DFT results

PET-OMat-S (machine-learned potential) predicts that Ti2CoGa3 (P63/mmc) has a bulk modulus B of 132 GPa.